Simulation summary

crystal; symmetry; case; method; remark; result; experimental value
HgAgAsO3; Cc, monoclinic; -; r2SCAN; -; average distance from the O site to its first coordination shell 2.202 Å; -
strontium titanium oxide SrTiO3; P4mm, tetragonal; ε_biax = -0.8% in the (001) plane; PBEsol; -; "unit-cell parameter a 3.858 Å; unit-cell parameter c 3.935 Å; D_calc 5.204 g/cm^3; mean nearest-neighbour distance 2.055 Å; smallest first-neighbour distance of strontium 2.683 Å; longest center-to-vertex distance in the Sr coordination polyhedron 2.829 Å"; unstrained SrTiO3 (cubic, Pm-3m): density = 5.116 g/cm³ (single crystal, 293 K)
cubic spinel In2CdO4; -; -; PBE; doubtful; static ε_r 11.8; -
GaBAsSb; R3m, rhombohedral; -; PET-OMAD-S (machine-learned potential); -; "Voigt–Reuss–Hill shear modulus 48.60 GPa; Young's modulus (Voigt–Reuss–Hill average) 121.0 GPa; single-crystal elastic constant C11 150.3 GPa; single-crystal elastic constant C12 45.79 GPa; single-crystal elastic constant C13 36.95 GPa; single-crystal elastic constant C33 172.3 GPa"; -
lithium gallium fluoride LiGaF4; P-43m, cubic; -; PBE; -; incompressibility 40 GPa; -
orthorhombic tridymite (SiO2); C222_1, orthorhombic; under uniaxial strain of -2.4% in the [100] direction; HSE06@PBE; -; computed E_g 7.40 eV; unstrained SiO2 (amorphous, fused silica): band gap = 9.0 eV (298 K)
D022 Al3V; I4/mmm, tetragonal; +3.6% biaxial (001) strain at constant perpendicular cell length; r2SCAN+rVV10; -; computed E_g 0.00 eV; -
ordered Ga0.8Al0.2P; Cm, monoclinic; -; SevenNet-0 (machine-learned potential); -; average volume per atom 20.9 A^3/atom; -